Calculated properties

At the PBEsol level, the TiFe₃Co₂(100) surface [Cmmm, no. 65] (thickness t = 8.0 Å) (remark: doubtful: it includes the strain energy of another functional's geometry) shows a surface energy of 2.61 J/m2.